Computed values

Compound	Symmetry	System	Method	Computed band gap [eV]	measured
Ga2SiO5	No. 2	-	an optimally tuned hybrid with spin-orbit coupling	6.94	-
Ca2BrF2	No. 99	-	optB86b-vdW	0.00	-
HF	No. 36	-	r2SCAN	8.85	-
KNbB2O6	No. 31	NM calculation	r²SCAN+rVV10	3.88	-
chalcopyrite ZnGeAs2	-	start: r²SCAN	GW (G0W0@r²SCAN)	1.12	band gap = 1.15 eV (chalcopyrite, at Γ)
MgH	No. 164	-	r2SCAN	0.00	-
KClO2	No. 63	-	GW (G0W0@r²SCAN)	6.03	-
SrMgHg2	No. 123	-	r2SCAN	0.00	-
Al2CF2	P3m1	-	r²SCAN+D4	1.20	-
Li2MgGeS4	No. 82	start: r²SCAN	GW (G0W0@r²SCAN)	5.00	-
ordered Rb0.5K0.5CuH2	No. 13	-	HSE06	2.46	-
RbPbF3	No. 160	-	r2SCAN	4.10	-